First-principles data

optB88-vdW//rev-vdW-DF2 gives the reaction Al(dmap)(CH3)* → Al(dmap)* + CH3* on Al/Cu-terminated η2-CuAl(001) (axes b < c < a) (dmap: 1-dimethylamino-2-propoxide) (remark: this method puts whole depositions too far uphill) a reaction energy relative to isolated adsorbed species, without coadsorbate interactions of -0.04 eV.
ωB97M-V//r2SCAN+rVV10 gives the ligand transfer Cl* + Si(CH3)3(NMe2) → NMe2* + SiCl(CH3)3, which hands NMe2 to a top Cu atom (originally bonded to 3 Cl) on CuCl(110) (surface area of 1.60 nm² per cell) (remark: not checked against measurements; the whole slab distorted, so it may not be the real surface) a reaction energy from the separated reactants to the separated products, in the surface's lowest form found of 0.43 eV.
r2SCAN+rVV10//rev-vdW-DF2 predicts that the HCOOH* + F* → HCOO* + HF* step on the (111) surface of Pt (remark: not checked against measurements) has a reaction energy relative to isolated adsorbed species, without coadsorbate interactions of -0.60 eV.
RPBE//r2SCAN+rVV10 predicts that the reaction O-H* + O-POCl2* → (O)2POCl* + HCl (later ligand exchange; following O-H* + POCl3 → O-POCl2* + HCl; the grafted P is bonded to one O of the surface) on amorphous SiO2 with 4.1 OH groups per square nanometer (A = 1.45 nm² per surface cell) (remark: not checked against measurements; one patch of a glass that a learned potential made) has an energy of reaction to the separated products of 0.10 eV, an energy change of reaction to the separated products at the most favorable site identified of 0.00 eV, a reaction energy, final state = products on the surface before desorption of 0.10 eV and a desorption energy of the gas-phase product of 0.00 eV.
rev-vdW-DF2 gives surface SiH3CH3 splitting into CH3 and SiH3, all adsorbed, on Ni/Si-terminated NiSi(111) precovered with 6.9 Cl per nm² (in-plane cell area 1.16 nm²) (remark: not checked against measurements; the layer rearranges into a higher form than its reference, and a lower one may exist) a reaction energy relative to isolated adsorbed species, without coadsorbate interactions of -0.04 eV.
ωB97M-V//r2SCAN+rVV10 predicts that the reaction O-H* + O-InCl2* → (O)2InCl* + HCl (later ligand exchange; following O-H* + InCl3 → O-InCl2* + HCl; the grafted In is bonded to one O and one OH of the surface) on hydroxylated bixbyite In2O3(111), with 3.4 bridging OH per nm² (1.78 nm² cell) (remark: not checked against measurements) has an energy of reaction to the separated products of 2.78 eV, an energy change of reaction to the separated products at the most favorable site identified of 2.34 eV, a reaction energy, final state = products on the surface before desorption of 2.33 eV and a desorption energy of the gas-phase product of 0.44 eV.
RPBE//r2SCAN+rVV10 predicts that the ligand transfer F* + HBr → Br* + HF, which hands Br to a top Ca atom (originally bonded to 7 F) on CaF2(111) (surface area of 1.52 nm² per cell) (remark: not checked against measurements) has a ΔE_rxn (separated reactants → separated products) of -0.01 eV, an energy change from the separated reactants to the products as adsorbed, desorption not included of -0.10 eV and a desorption energy of the volatile product of 0.10 eV.
RPBE//rev-vdW-DF2 gives the CH3CH2CH3* → CH3CH2CH2* + H* step on the (101) face of Al/Cu-terminated θ-CuAl2 (remark: not checked against measurements) a reaction energy relative to isolated adsorbed species, without coadsorbate interactions of 0.42 eV.